Simulation summary

## Ag5Sr (space group F-43m, #216)
MS-B86bl results
ΔHf: -0.15 eV atom⁻¹

## Al5P2AsBi2 (space group I-4m2, #119)
mBEEF results
ΔHf: -0.35 eV atom⁻¹

## AlNiTa (space group P-6m2, #187)
hybrid DFT (HSE06) results
remark: doubtful: it includes the strain energy of another functional's geometry
ΔHf: -0.30 eV atom⁻¹

## Y2RbCsSe4 (space group P-6m2, #187)
vdW-DF3-opt1 results
ΔHf: -1.83 eV atom⁻¹

## GaInSTe (space group P-3m1, #164)
DFT (LDA) results
ΔHf: -0.39 eV atom⁻¹

## CdAg2GeS2Se2 (space group Fmm2, #42)
DFT (r2SCAN) results
ΔHf: -0.40 eV atom⁻¹

## BiSnAg (space group F-43m, #216)
DFT (LDA) results
ΔHf: 0.03 eV atom⁻¹

## InRb5C2O6F2 (space group Pm, #6)
DFT (r2SCAN) results
ΔHf: -2.00 eV atom⁻¹